Calculated properties

We ran HSE06-D3(BJ)//r2SCAN+rVV10 on the reaction Hf* + 4 F* + 3 H2O(g) → Hf vacancy + HfF(OH)3(g) + 3 HF(g) at a top Hf atom (originally bonded to 6 F; already out on the surface, 6.3 Å from its lattice site) on F-terminated m-HfO2(-111) (18.3 F nm⁻²) (on a reconstructed surface, cell area 1.31 nm²) (remark: r2SCAN+rVV10 missed its lab check on which materials etch; the surface has many rebuilt forms, and lower ones may exist; the surface is metastable, as it has a lower form) and found that its overall ΔE per removed atom is 3.97 eV.
When the reaction Ga* + 3 F* + 2 H(Me2amd)(g) → Ga vacancy + GaF(Me2amd)2(g) + 2 HF(g) (Me2amd = N,N'-dimethylacetamidinate) at a top Ga atom (originally bonded to 5 F) on amorphous GaF3 (1.39 nm² cell) is calculated with HSE06-D3(BJ)//r2SCAN+rVV10 (remark: r2SCAN+rVV10 missed its lab check on which materials etch; one site of one small amorphous model), the overall ΔE per removed atom is 2.23 eV.
When the reaction Sc* + 3 F* + 2 PEt3(g) → Sc vacancy + ScF3(PEt3)2(g) at a top Sc atom (originally bonded to 5 F) on 5-fold site on the ScF3(100) surface (in-plane supercell area: 1.62 nm2) is calculated with HSE06-D3(BJ)//r2SCAN+rVV10 (remark: not checked against measurements; includes a rearrangement of the surface; the vacancy's form may be peculiar to r2SCAN+rVV10), the overall ΔE per removed atom is 3.41 eV.
We ran RPBE//r2SCAN+rVV10 on the reaction Al* + 3 F* + pyridine(g) → Al vacancy + AlF3(py)(g) (py = pyridine) at a top Al atom (originally bonded to 6 F) on α-AlF3(01-12) at its sixfold site (1.92 nm² cell) (remark: not checked against measurements) and found that its overall ΔE per removed atom is 1.79 eV.